At the MS2 level, TiNbGe4 (space group F222, #22) shows a density of states within about 0.4 eV of the Fermi energy of 0.345 states/eV per atom.

At the r2SCAN meta-GGA level, a neutral P interstitial in antifluorite diiridium phosphide (24-atom supercell) shows a density of states within about 0.4 eV of the Fermi energy of 0.221 states/eV per atom.

According to DFT (PBE), a neutral Ge monovacancy (next to 3 Si and 1 Sn) in SnSiGe2 (space group R3m, #160) (28-atom supercell) has a density of states within about 0.4 eV of the Fermi energy of 0.250 states/eV per atom.

At the r2SCAN+rVV10 level, Heusler TiRu2Al (space group Fm-3m, #225) (remark: doubtful) shows a density of states within about 0.4 eV of the Fermi energy of 0.714 states/eV per atom.

At the DFT (PBEsol) level, a neutral Ni monovacancy in W2NiCuAl4 (space group P4/mmm, #123) (32-atom supercell) shows a density of states within about 0.4 eV of the Fermi energy of 0.749 states/eV per atom.

According to DFT (PBEsol), Ru3HgC (space group R-3m, #166) (remark: doubtful) has a density of states within about 0.4 eV of the Fermi energy of 1.155 states/eV per atom.

According to r2SCAN meta-GGA, a neutral interstitial B atom in LuThAl6 (space group P-6m2, #187) (24-atom supercell) has a density of states within about 0.4 eV of the Fermi energy of 0.362 states/eV per atom.

According to PBE+D3(BJ), substitutional In on the Ta site in TaMoS3Te (space group P3m1, #156) (1 of 4 replaced) has a density of states within about 0.4 eV of the Fermi energy of 0.263 states/eV per atom.

According to revPBE, ZrTiPb2 (space group Pmma, #51) has a density of states within about 0.4 eV of the Fermi energy of 0.642 states/eV per atom.

According to r2SCAN meta-GGA, a neutral N interstitial in zirconium mononitride (space group P63/mmc, #194) (36-atom supercell) has a density of states within about 0.4 eV of the Fermi energy of 0.239 states/eV per atom.

At the r2SCAN meta-GGA level, NaTh (space group Cmmm) shows a density of states within about 0.4 eV of the Fermi energy of 1.017 states/eV per atom.

At the revTPSS level, a neutral C antisite on the N site in Hf2CN (space group R-3m, #166) (28-atom supercell) shows a density of states within about 0.4 eV of the Fermi energy of 0.215 states/eV per atom.